Formula & Symmetry & Case & Method & Remark & Density of states within about 0.4 eV of the Fermi level [states/eV per atom] \\
\hline
Re2S7SeSn2 & P3m1 & - & PBE & - & 0.356 \\
TaWAl10 & P312 & -1.2% uniaxial strain along [11-20] & r²SCAN & doubtful & 0.264 \\